DFT results

* BaScInSi2 (Cmmm, no. 65), biaxially strained by -2.4% in the (001) plane: LDA density of states within about 0.2 eV of the Fermi energy 0.580 states/eV per atom
* ZrSSe (P63mc): LDA+SOC (remark: doubtful) density of states within about 0.2 eV of the Fermi energy 0.236 states/eV per atom
* L12 LuPd3: r²SCAN density of states within about 0.2 eV of the Fermi energy 0.467 states/eV per atom, Fermi-surface average of vF 4.783 10⁵ m/s
* bcc Ca: LDA density of states within about 0.2 eV of the Fermi energy 1.516 states/eV per atom, (ρλ)_avg over directions 21.13 10⁻¹⁶ Ω m²